Computed values

TaSbF₁₀ (space group P-1)
functional: HSE06
ε_∞: 2.08
n: 1.44
linear birefringence: 0.016
reflectance in the transparent region below the gap: 0.033
electronic polarizability α_e: 10.8 Å³ per formula unit

Nb₂Se (space group C2/m)
functional: r2SCAN
axial strain ε_a (%) at a volume strain of 1%: 0.38
Δb/b (%) per 1% ΔV/V: 0.30
percentage change in lattice constant c for a volume change of 1%: 0.32

KMn(CO3)F (space group P-6c2)
functional: r²SCAN+U
298 K rms displacement ⟨u_c²⟩^(1/2) of oxygen atoms: 0.158 Å
root-mean-square displacement of oxygen perpendicular to the c axis at 298 K: 0.115 Å
298 K rms displacement ⟨u_c²⟩^(1/2) of fluorine atoms: 0.093 Å
root-mean-square displacement of fluorine perpendicular to the c axis at 298 K: 0.204 Å

Li₆Rb₅B₁₁O₂₂ (space group C2)
functional: r2SCAN
strongest IR peak position: 1437 cm^-1
highest infrared intensity among the vibrational modes: 3443 km/mol
sum of infrared (IR) band intensities: 29314 km/mol
wavenumber of the highest-lying longitudinal polar phonon: 1500 cm^-1